Calculated properties

Zn3Al2Te6 in P1, (10-1) surface; r²SCAN+rVV10; surface energy σ 0.5 J m⁻²
tetragonal HgK2GeTe4(110) surface in I-42m, No. 121; r²SCAN+rVV10; surface energy σ 0.3 J m⁻²
Sr2GaTaO6 in I4/m, (001) surface; r2SCAN; surface energy σ 1.3 J m⁻²
HfRhGa in P-62m, (11-20) surface; r2SCAN; surface energy σ 2.0 J m⁻²
Cr3CN in Cmcm, (001) surface; r2SCAN; surface energy σ 1.8 J m⁻²
rhombohedral PtNiSr3O6(01-12) surface in R-3c, No. 167; r2SCAN; surface energy σ 1.2 J m⁻²
cubic Hf3ScN(111) surface in Pm-3m, No. 221; r2SCAN; surface energy σ 1.8 J m⁻²
tetragonal Ag2RaGeS4(110) surface in I-42m, No. 121; r2SCAN; surface energy σ 0.5 J m⁻²
orthorhombic Co2U3Si7(131) surface in Cmmm, No. 65; r2SCAN; surface energy σ 1.6 J m⁻²
cubic Pd3NdS4(211) surface in Pm-3n, No. 223; r2SCAN; surface energy σ 0.8 J m⁻²
Sr3CaHf4O12 in Pm, (101) surface; r2SCAN; surface energy σ 1.3 J m⁻²
rhombohedral CaTiB2O6(2-1-16) surface in R-3, No. 148; r2SCAN; surface energy σ 0.9 J m⁻²